Relaxed structures from a DFT study of these cases:
- perovskite CaTiO3 with 3 Nd for Ca and 3 Al for Ti in 8 formula units; one quasi-random cell, stress-free
- perovskite NdAlO3; stress-free

They can include metastable forms, forms that only their symmetry keeps from distorting, and reference structures, such as a clean host or a free molecule. Many lattices were held, and may come from another functional. Learned potentials proposed many of the starting structures, and made any amorphous part.

A crystal, started in the perovskite structure (3 Al, 5 Ca, 3 Nd, 24 O and 5 Ti atoms), loosely relaxed in PBEsol with the lattice free:
40
Lattice="7.5725 0.0033 0.027 0.0033 7.5672 0.0034 0.0269 0.0034 7.6019" pbc="T T T"
Ca 0.088 0.059 0.04
O 1.604 5.378 0.02
O 2.276 0.009 1.554
O 3.829 2.317 1.709
O 3.833 5.269 1.664
Ti 1.894 1.9 1.846
Ti 5.716 1.907 1.847
O 6.176 3.801 1.756
Ti 5.7 5.698 1.842
Ti 1.888 5.73 1.878
O 5.279 0.021 2.074
O 0.037 1.526 2.145
O 0.052 6.067 2.205
O 1.661 3.802 2.301
Nd 3.724 3.785 3.75
O 2.173 1.647 3.816
O 5.499 2.157 3.818
O 5.458 5.447 3.821
O 2.245 5.947 3.805
Nd 7.436 3.79 3.862
Ca 0.124 0.071 4.016
Nd 3.922 0.053 4.022
O 2.092 3.788 5.447
O 7.587 5.532 5.447
O 5.83 0.024 5.457
O 0.029 2.093 5.466
Al 1.908 1.911 5.721
Al 5.718 1.915 5.734
Al 5.718 5.705 5.738
Ti 1.909 5.728 5.757
O 1.713 0.039 5.932
O 3.812 1.73 5.904
O 5.562 3.813 5.927
O 3.835 5.891 5.962
Ca 3.703 3.757 7.4
Ca 7.475 3.774 7.378
Ca 4.028 0.058 7.555
O 5.949 1.68 7.604
O 1.689 2.201 7.602
O 6.005 5.949 7.608

A crystal, started in the perovskite structure (3 Al, 5 Ca, 3 Nd, 24 O and 5 Ti atoms), relaxed in PBEsol with the lattice free:
40
Lattice="7.5843 -0.0002 -0.0262 -0.0002 7.5634 0.0011 -0.0262 0.0012 7.5939" pbc="T T T"
O 5.23 0.018 1.612
O 3.69 5.267 1.619
O 3.709 2.313 1.664
O 1.336 3.803 1.662
Ti 1.827 1.905 1.803
Ti 5.656 1.882 1.811
Ti 1.852 5.692 1.833
Ti 5.677 5.715 1.813
O 2.26 0.015 2.096
O 7.5 1.529 2.114
O 5.888 3.798 2.19
O 7.494 6.057 2.176
Nd 3.874 3.78 3.711
O 5.381 1.72 3.778
O 2.026 2.231 3.779
Nd 0.053 3.769 3.796
O 2.062 5.371 3.763
O 5.304 5.884 3.78
Ca 7.368 0.047 3.979
Nd 3.717 0.052 3.982
O 1.712 0.038 5.337
O 7.525 2.093 5.437
O 7.497 5.518 5.387
O 5.46 3.807 5.459
Al 1.82 1.91 5.688
Al 5.636 1.898 5.68
Ti 1.818 5.698 5.722
Al 5.63 5.71 5.682
O 5.802 0.02 5.825
O 3.716 1.736 5.847
O 3.733 5.886 5.908
O 1.964 3.795 5.971
Ca 7.543 3.766 7.308
Ca 3.91 3.767 7.359
Ca 3.583 0.072 7.528
Ca 7.362 0.062 7.554
O 1.594 1.607 7.559
O 5.843 2.137 7.555
O 5.888 5.463 7.559
O 1.518 6.034 7.582

A crystal, started in the perovskite structure (3 Al, 5 Ca, 3 Nd, 24 O and 5 Ti atoms), relaxed in r2SCAN+rVV10 with the lattice free:
40
Lattice="7.5867 -0.0012 -0.0151 -0.0012 7.5678 0.0024 -0.0151 0.0024 7.5986" pbc="T T T"
O 5.227 0.017 1.64
O 3.695 5.278 1.633
O 3.714 2.307 1.694
O 1.348 3.804 1.668
Ti 1.826 1.903 1.804
Ti 5.658 1.883 1.817
Ti 1.848 5.698 1.838
Ti 5.677 5.718 1.818
O 2.256 0.014 2.096
O 7.507 1.524 2.098
O 5.902 3.799 2.176
O 7.5 6.06 2.178
O 5.421 1.732 3.793
O 2.009 2.218 3.79
Nd 0.037 3.768 3.82
Nd 3.87 3.778 3.752
O 2.061 5.387 3.772
O 5.329 5.875 3.797
Ca 7.392 0.05 3.982
Nd 3.737 0.053 3.973
O 1.737 0.044 5.365
O 7.502 5.548 5.413
O 7.533 2.065 5.479
O 5.499 3.809 5.482
Al 1.827 1.912 5.696
Al 5.646 1.898 5.694
Ti 1.824 5.705 5.73
Al 5.639 5.715 5.698
O 5.774 0.02 5.834
O 3.727 1.772 5.829
O 3.745 5.857 5.91
O 1.95 3.794 5.963
Ca 7.54 3.768 7.34
Ca 3.901 3.768 7.379
Ca 3.619 0.073 7.519
Ca 7.388 0.068 7.538
O 1.633 1.621 7.561
O 5.831 2.123 7.563
O 5.893 5.484 7.568
O 1.537 6.029 7.589

A crystal, started in the perovskite structure (3 Al, 5 Ca, 3 Nd, 24 O and 5 Ti atoms), relaxed in LDA with the lattice free:
40
Lattice="7.5137 -0.0009 -0.0248 -0.0008 7.4949 0.0019 -0.0248 0.002 7.526" pbc="T T T"
Ca 7.31 0.059 -0.023
O 5.169 0.017 1.595
O 3.677 2.298 1.647
O 1.316 3.769 1.642
O 3.661 5.214 1.603
Ti 1.802 1.885 1.787
Ti 5.596 1.867 1.794
Ti 1.82 5.644 1.818
Ti 5.611 5.661 1.795
O 2.252 0.015 2.068
O 7.433 1.5 2.097
O 5.837 3.763 2.166
O 7.429 6.015 2.16
O 5.342 1.706 3.747
O 2.007 2.207 3.744
Nd 3.836 3.746 3.684
O 2.046 5.326 3.73
O 5.266 5.829 3.75
Nd 0.047 3.735 3.765
Nd 3.685 0.05 3.942
Ca 7.294 0.046 3.951
O 1.7 0.04 5.285
O 7.429 5.473 5.34
O 7.457 2.068 5.392
O 5.421 3.773 5.414
Al 1.803 1.891 5.638
Al 5.587 1.88 5.634
Al 5.581 5.659 5.638
Ti 1.8 5.65 5.672
O 5.746 0.02 5.779
O 3.685 1.727 5.797
O 1.946 3.759 5.919
O 3.703 5.827 5.862
Ca 7.475 3.731 7.239
Ca 3.878 3.734 7.291
Ca 3.536 0.071 7.463
O 1.577 1.586 7.487
O 5.796 2.121 7.487
O 5.845 5.412 7.49
O 1.501 5.991 7.514
